At the rev-vdW-DF2 level, Se on W's site in free-standing monolayer 2H-WSe2 (remark: such values missed their lab check) shows an E(+/0) - E_VBM of -0.05 eV, an E_CBM - E(+/0) of 1.65 eV, a (+1/0) charge transition level relative to the vacuum level of -5.37 eV, an E(0/-) - E_VBM of 1.13 eV, an E_CBM - E(0/-) of 0.47 eV and a (0/-1) charge transition level relative to the vacuum level of -4.19 eV.
At the r2SCAN on r2SCAN+rVV10 geometries level, a surface Ir atom (bonded to 5 O; 1.3 Å below the surface's top heavy atom; one of 6 alike) of clean IrO₂(110) surface (remark: the thin slab distorts) shows an Ir Bader charge (ground state) of 1.54 e and a Bader charge on Ir in the core-hole state, including the charge of the hole of 1.34 e.
At the r2SCAN+rVV10 level, butyl(dimethylamino)dimethylsilane adsorbed on bare Mo(110) (1.12 nm² cell) (remark: crowded by its periodic images) shows a nearest-neighbor distance from the molecule's N to surface Mo of 2.43 Å, a maximum Si-N bond strain in the molecule on adsorption of 5 % and a Bader charge of the adsorbate of -0.17 e.
At the RPBE-D3//r2SCAN+rVV10 level, SbEt3 adsorbed on hydroxylated α-Al2O3(0001), with 15.3 bridging OH per nm² (non-dissociative adsorption, θ = 0.73 nm⁻²) (remark: not checked against measurements) shows an E_ads (negative for stable adsorption) of -0.75 eV.
According to HSE, C on O's site in wurtzite ZnO in P63mc (in its lowest form at each charge) (remark: it may have changed its form; not checked against measurements) has a formation energy at -2% (001) biaxial strain relative to the unstrained crystal, q = 0 of -35 meV.
At the GGA-PBEsol level, wurtzite AlN with 33.3% In on the cation sublattice ((0001) film, biaxial strain ε = -1%, one Al₃₂In₁₆N₄₈ quasirandom cell, no domain walls) (remark: not checked against measurements) shows an elastic stiffness constant C11 of 320 GPa, an elastic stiffness constant C12 of 136 GPa, an elastic stiffness constant C13 of 104 GPa, an elastic stiffness constant C33 of 336 GPa and an elastic stiffness constant C44 of 79 GPa.
At the GGA-PBEsol level, La on Hf's site in a stack of monoclinic HfO2(010) between TiN(001) electrodes with 7.5 more O per nm² (3.0 Å from the electrode's outer plane at interface 1, in the monoclinic HfO2, at a site bonded to 7 O, 9.4×10¹³ per cm²) (remark: one site in one model; includes another atom's leaving its site; includes a wider rearrangement of the stack; only its sign was checked against measurements) shows a change in electron barrier height, ΔΦB,n (positive = higher EWF) of 0.24 eV.
At the HSE06 on r2SCAN geometries level, an In atom (bonded to 7 O at 2.13 to 2.56 Å) in amorphous In-Ga-Zn oxide (In:Ga:Zn = 5:1:6) (defect-free, quenched sample 1) (remark: such values missed their lab check, which had only other elements; a learned potential made the glass) shows a C_Q (e²qQ/h) of ¹¹⁵In of 254 MHz.